Calculated properties

formula; symmetry; system; functional; electron affinity [eV]
(010) Bi₃ScO₆ surface; P2₁/c; 6.2 Å film; PBEsol; 3.4
(112̄0) FrICl₂ surface; R3̄m; 9.5 Å film; PBEsol; 3.7
(110) Bi₂MgSr₂ surface; Cmc2₁; 9.4 Å film; HISS; 2.4
(001) SbP₅ surface; P2₁/m; 10.8 Å film; r²SCAN; 4.7
(112̄0) ordered Ba₀.₈Ca₀.₂Te surface; R3̄m; 4.8 Å film; r²SCAN; 1.9
In4P3As; R3m; (11-20) surface, 4.2 Å film; PBEsol+D3(BJ); 3.5
(010) TaGaSrO₅ surface; C2/c; 9.2 Å film; WC; 4.0
(100) ZnSr₂PAs surface; P2₁/m; 21.1 Å film; HSE06; 2.3